DFT results

r2SCAN+rVV10 gives PuTh₂La₂ [I4/mmm] a magnetic moment of 1.34 μB per atom. r2SCAN+rVV10 predicts that InScPt₂Te₅ [R3̄m] has a magnetic moment of 0.00 μB per atom. r2SCAN+U predicts that Mo₃Al₂LiO₈ [R3̄m] has a magnetic moment of 0.00 μB per atom. hybrid DFT (HSE06) predicts that OsKCs₂O₆ [Fmm2] has a magnetic moment of 0.10 μB per atom. r2SCAN+U gives nickel ferrite [Imma] a magnetic moment of 0.00 μB per atom. Experiment gives NiFe2O4 (spinel, Fd-3m) a saturation moment per atom of 0.314 μB. DFT (r2SCAN) gives RuMnMg₂N₄ [C222₁] a magnetic moment of 0.00 μB per atom. r2SCAN+rVV10 predicts that Co3TiS5 [P-3m1] (remark: the magnetic order is undecided) has a magnetic moment of 0.01 μB per atom. r2SCAN+rVV10 gives ZnGe2P2 [P1] a magnetic moment of 0.00 μB per atom.